Calculated properties

With PET-OMat-S (machine-learned potential), we obtain for RhCo5Ni (R3m) a polycrystalline shear modulus in the Voigt-Reuss-Hill approximation of 103.7 GPa, a polycrystalline Young's modulus (Hill) of 251.7 GPa, an elastic stiffness constant C$_{11}$ of 323.1 GPa, an elastic stiffness constant C$_{12}$ of 81.06 GPa, an elastic stiffness constant C$_{13}$ of 45.21 GPa and an elastic stiffness constant C$_{33}$ of 331.0 GPa. With DFT (r2SCAN), we obtain for Pd8SbTe2 (C2/m) a volume per atom of 17.2 A^3/atom. Calculations on neutral $\mathrm{N_{i}}$ in Cu$_2$RhSe$_4$ (P2/m) (supercell of 28 atoms) with DFT (r2SCAN) yield a maximum host-atom displacement of 0.963 Å. Calculations on the (110) surface plane of HgSb$_2$ (I4$_1$/amd) (6.2-Å-thick slab) with DFT (PBEsol) yield a work function φ of 4.55 eV. With DFT (PBEsol), we obtain for $\mathrm{Zr_{Sc}}$ (site 2 of 3) in Sc$_3$Se$_2$ (Pnma) (1 out of 24) a N(E) within ~0.4 eV of E$_F$ of 0.631 states/eV per atom. With vdW-DF-C09, we obtain for the (101) surface plane of Ag$_4$CuZn$_5$ (P4/mmm) (11.5-Å-thick slab) a N(E) within ~0.2 eV of E$_F$ of 0.259 states/eV per atom. With DFT (r2SCAN), we obtain for the (100) surface of CsAsF4 (C2) (19.0 Å film) an electron affinity (EA) of 1.87 eV. With hybrid DFT (HSE06), we obtain for CaV$_2$O$_5$ (P2$_1$/m) (remark: doubtful) a computed max. energy gap near E$_F$ of 3.330 eV. Calculations on Ag$_2$In$_2$TeSe$_3$ (C2) with DFT (r2SCAN) yield an electron effective mass m* of 0.06 m_e. Calculations on Ta$_3$Mo$_2$Fe (P4/mmm) with DFT (PBEsol) yield an elastic stiffness constant C$_{13}$ of 156.6 GPa, an elastic stiffness constant C$_{33}$ of 415.3 GPa, an elastic stiffness constant C$_{44}$ of 64.36 GPa, a maximum local spin moment of 0.956 μ_B, a VRH Poisson's ratio of 0.343 and a speed of sound (longitudinal, polycrystalline) of 5.032 km/s. Calculations on the (111) surface plane of Mg$_6$In$_2$N (Fm-3m) (5.1-Å-thick slab) with HSEsol (remark: doubtful) yield a work function φ of 3.98 eV. With hybrid DFT (HSE06), we obtain for a neutral S interstitial in W4STe7 (Cm) (24-atom cell) a computed max. energy gap near E$_F$ of 0.506 eV and a computed energy gap between occupied and unoccupied states of 0.506 eV. With HISS, we obtain for La$_3$CSb (Pm-3m) a N(E) within ~0.4 eV of E$_F$ of 0.555 states/eV per atom. With DFT (PBEsol), we obtain for $\mathrm{Sb_{Sn}}$ (11-fold site) in LaRhSn$_5$ (P4/mmm) (1 out of 20) a N(E) within ~0.4 eV of E$_F$ of 0.475 states/eV per atom. Calculations on neutral $\mathrm{Va_{Cr}}$ (site 2 of 2) in Cr$_2$NbMoN$_4$ (P3m1) (supercell of 32 atoms) with r²SCAN+rVV10 (remark: doubtful: the cells may be in different spin or electronic states, so their differences needn't come from the stated change) yield a N(E) within ~0.4 eV of E$_F$ of 0.313 states/eV per atom and a net spin magnetization integrated over the cell of 6.255 μ_B. Calculations on the (110) surface plane of Sc$_5$ZrIn$_4$ (P4/mmm) (4.6-Å-thick slab) with DFT (PBEsol) yield a work function φ of 3.70 eV.